Simulation summary

Ti6OsTe2 [P-62m, no. 189] was studied in r2SCAN+rVV10, where its E_form equals -0.48 eV per atom.

Fe5TiO8 [R-3m, no. 166] was studied in r2SCAN meta-GGA, where its E_form equals -1.90 eV per atom.

YCoC2 [Amm2, no. 38] was studied in r2SCAN meta-GGA, where its E_form equals -0.38 eV per atom.

Within r2SCAN meta-GGA, Zr2TiAu4 [I4/mmm, no. 139] is found to have an E_form of -0.54 eV per atom.